Simulation summary

Bi2Te (bismuth telluride) [#164] was studied in r²SCAN+rVV10, where its D_calc equals 8.63 g/cc, its E_compound − E_competing phases equals 5 meV/atom, its cohesive energy of the solid equals 2.68 eV per atom and its D(EF) equals 0.04 per eV per atom.
Ba2InF7 (barium indium fluoride) [#33] was studied in r²SCAN, where its D_calc equals 5.41 g/cc, its E_compound − E_competing phases equals 8 meV/atom and its cohesive energy of the solid equals 4.95 eV per atom.
Y6CrGe (yttrium chromium germanide) [#11] was studied in r²SCAN, where its D_calc equals 4.69 g/cc, its E_compound − E_competing phases equals 103 meV/atom, its cohesive energy of the solid equals 4.22 eV per atom and its D(EF) equals 0.77 per eV per atom.
Within r²SCAN+rVV10, WSe2 (tungsten selenide) [#157] is found to have a D_calc of 8.82 g/cc and a cohesive energy of the solid of 5.06 eV per atom. In experiments on WSe2 (P63/mmc), the cohesive energy is 5.13 eV per atom (heats of formation). In experiments on WSe2 (hexagonal, P63/mmc), the density is 9 g/cm³.
HfFe3Ag2As4 (hafnium iron silver arsenide) [#129] was studied in r²SCAN+rVV10, where its D_calc equals 8.89 g/cc, its E_compound − E_competing phases equals 104 meV/atom, its cohesive energy of the solid equals 4.22 eV per atom and its D(EF) equals 0.37 per eV per atom.
Within r²SCAN+U, La2NiMnO6 [P-1] is found to have a D_calc of 6.63 g/cc and an E_compound − E_competing phases of 92 meV/atom.
Within r²SCAN+U, MnTiO4 (manganese titanium oxide) [#109] is found to have a D_calc of 4.68 g/cc.
Within PBEsol, PdCu2Sb2 [Pmn21] is found to have a D_calc of 8.55 g/cc and a D(EF) of 0.39 per eV per atom.
Within r²SCAN, MnFeGa2 [I4/mmm] is found to have a D_calc of 7.73 g/cc, an E_compound − E_competing phases of 7 meV/atom, a cohesive energy of the solid of 3.57 eV per atom and a D(EF) of 0.51 per eV per atom.
BiGa3O6 (bismuth gallium oxide) [#12] was studied in r²SCAN+rVV10, where its D_calc equals 6.67 g/cc, its E_compound − E_competing phases equals 26 meV/atom and its cohesive energy of the solid equals 4.81 eV per atom.
Within r²SCAN, ScSiO2(BO3) [#2] (no spin) is found to have a D_calc of 2.99 g/cc and a cohesive energy of the solid of 6.77 eV per atom.
Within r²SCAN+rVV10, Zn3HfPN5 [Cc] is found to have a D_calc of 6.90 g/cc, an E_compound − E_competing phases of 102 meV/atom and a cohesive energy of the solid of 4.68 eV per atom.
AuAlSi2 [P21/m] was studied in r²SCAN, where its D_calc equals 6.08 g/cc, its E_compound − E_competing phases equals 39 meV/atom, its cohesive energy of the solid equals 4.25 eV per atom and its D(EF) equals 0.15 per eV per atom.
CsFeSe2 (cesium iron selenide) [#71] was studied in r²SCAN, where its D_calc equals 4.36 g/cc, its E_compound − E_competing phases equals -61 meV/atom and its cohesive energy of the solid equals 3.59 eV per atom.
Within r²SCAN, TaVGe2 (tantalum vanadium germanide) [#11] is found to have a D_calc of 9.94 g/cc, an E_compound − E_competing phases of 247 meV/atom, a cohesive energy of the solid of 5.20 eV per atom and a D(EF) of 0.55 per eV per atom.
YNb3O6 (yttrium niobium oxide) [#1] was studied in r²SCAN, where its D_calc equals 5.89 g/cc and its cohesive energy of the solid equals 6.88 eV per atom.
TiAsH [P-6m2] was studied in r²SCAN, where its D_calc equals 5.88 g/cc, its cohesive energy of the solid equals 4.07 eV per atom and its D(EF) equals 0.034 per eV per atom.
GaGeO4(CO2) [#59] was studied in r²SCAN+rVV10, where its D_calc equals 3.58 g/cc, its E_compound − E_competing phases equals 268 meV/atom and its cohesive energy of the solid equals 4.97 eV per atom.
HfRh6Zn5 intermetallic [#65] was studied in r²SCAN, where its D_calc equals 11.20 g/cc, its E_compound − E_competing phases equals -4 meV/atom, its cohesive energy of the solid equals 4.49 eV per atom and its D(EF) equals 0.36 per eV per atom.
Within r²SCAN, Sc3N (scandium nitride) [#194] is found to have a D_calc of 3.40 g/cc, a cohesive energy of the solid of 5.26 eV per atom and a D(EF) of 0.535 per eV per atom.
Sc2Re intermetallic [#12] was studied in r²SCAN, where its D_calc equals 7.71 g/cc, its E_compound − E_competing phases equals 29 meV/atom, its cohesive energy of the solid equals 5.36 eV per atom and its D(EF) equals 0.52 per eV per atom.
Within r²SCAN, ScNi4Si3 (scandium nickel silicide) [#8] is found to have a D_calc of 6.05 g/cc, an E_compound − E_competing phases of 51 meV/atom, a cohesive energy of the solid of 5.24 eV per atom and a D(EF) of 0.41 per eV per atom.
Within r²SCAN+rVV10, CaY2S4 [I-4m2] is found to have a D_calc of 3.37 g/cc, an E_compound − E_competing phases of 83 meV/atom and a cohesive energy of the solid of 5.68 eV per atom. Experimentally, CaY2S4 (Yb3S4 type, Pnma) has a density of 3.48 g/cm³ (low-temperature modification, X-ray).
Within r²SCAN+rVV10, VNi3P3 (vanadium nickel phosphide) [#36] is found to have a D_calc of 6.23 g/cc, an E_compound − E_competing phases of 47 meV/atom, a cohesive energy of the solid of 4.93 eV per atom and a D(EF) of 0.31 per eV per atom.